DFT results

Crystal & Space group & Functional & Calculated band gap [eV] \\
\hline
Tl₂ZrBr₅I & I4mm & HSE06 & 3.2 \\